Calculated properties

Calculations on a two-dimensional crystal of LiO2Cl (P4_2/ncm, no. 138) (N = 3 layers) with r²SCAN+D3(BJ) yield a hole mass (harmonic mean over directions) of 3.104 m_e. With r²SCAN+rVV10, we obtain for SnCaP2O8 (C2/m, no. 12) (remark: doubtful) a hole mass (harmonic mean over directions) of 1.958 m_e. With DFT (PBEsol), we obtain for CsMgTlF4 (I4mm) a hole mass (harmonic mean over directions) of 1.200 m_e. Calculations on Na2H2Cl3F (Pm, no. 6) with DFT-LDA (remark: doubtful) yield a hole mass (harmonic mean over directions) of 2.540 m_e. Calculations on HgAg2SI2 (Cmc2_1, no. 36) with hybrid DFT (HSE06) yield a hole mass (harmonic mean over directions) of 2.156 m_e. Calculations on RaS2 (C2/c) with DFT (r2SCAN) (remark: doubtful) yield a hole mass (harmonic mean over directions) of 1.585 m_e. With r²SCAN+D4, we obtain for B4P2AsSb (R3m, no. 160) a hole mass (harmonic mean over directions) of 0.286 m_e. With DFT (PBEsol), we obtain for Ga3In5P4As4 (Cm, no. 8) (remark: doubtful: the gap is so narrow that the bands may be inverted) a hole mass (harmonic mean over directions) of 0.067 m_e. With vdW-DF3-opt2, we obtain for YTaO4 (Pmn21) (remark: doubtful) a hole mass (harmonic mean over directions) of 2.676 m_e. With DFT-LDA, we obtain for Bi2SeS3 (Cm) a hole mass (harmonic mean over directions) of 0.286 m_e. Calculations on Sr2SiO4 (Fddd, no. 70) with vdW-DF-cx (remark: doubtful) yield a hole mass (harmonic mean over directions) of 2.250 m_e. With TASK, we obtain for Sr2BaSi3O9 (R3m, no. 160) a hole mass (harmonic mean over directions) of 1.649 m_e.